We ran r²SCAN on tetragonal Cu5Pt4Ni4 in I4/m, #87 and found that its field gradient Vzz (Ni) is -2.86 ×10²¹ V/m², its field gradient's asymmetry (Ni) is 0.07, its quadrupole coupling size (Ni) is 11.2 MHz and its highest NQR line (Ni) is 5.61 MHz.
We ran r²SCAN+U+rVV10 shifted to the HSE06 gap on trigonal InMnCsCl6 in P312, #149 and found that its onset of direct absorption at 1 per μm is 5.40 eV, its theoretical onset above band gap is 1.23 eV, its onset of direct absorption at 10 per μm is 5.61 eV, its direct absorption at 589 nm is 0.00 per μm and its efficiency of an ideal solar cell 0.5 μm thick by direct absorption is 0.0 %.
When rhombohedral GaK2AsI6 in R3, #146 is calculated with r²SCAN+rVV10, the field gradient Vzz (Ga) is 0.44 ×10²¹ V/m², the field gradient's asymmetry (Ga) is 0.00, the quadrupole coupling size (Ga) is 1.84 MHz, the highest NQR line (Ga) is 0.919 MHz, the field gradient Vzz (As) is -0.22 ×10²¹ V/m² and the field gradient's asymmetry (As) is 0.00.
We ran r²SCAN on WRu3 in P-6m2 and found that its absorption of a small sphere in water (400 to 700 nm) is 6.5 μm²/μm³ and its absorption of a small sphere in water (700 to 1350 nm) is 2.8 μm²/μm³.
We ran r²SCAN+rVV10 on orthorhombic AuSbO4 in Cmmm, #65 and found that its nearest neighbours (Sb–O) is 1.98 Å and its nearest neighbours (Au–O) is 1.99 Å.
We ran r²SCAN on rhombohedral Au2PtNiBa6 in R3, #146 and found that its resistivity times mean free path along worst axis is 63.5 ×10⁻¹⁶ Ω m².
When KSbO(OH)4 in P-1 is calculated with HSE06, the theoretical least direct gap is 5.30 eV, the theoretical band gap with spin-orbit coupling is 5.28 eV and the theoretical least direct gap with spin-orbit coupling is 5.31 eV.
When triclinic FrNiSe2O8 in P-1, #2 is calculated with HSE06, the sizes of the largest moments within atomic spheres (Ni) is 0.96 μB.